First-principles data

Within SevenNet-l3i5 (machine-learned potential), SnCuAg2 (Pmm2, #25) is found to have a heat of formation of 0.04 eV atom⁻¹.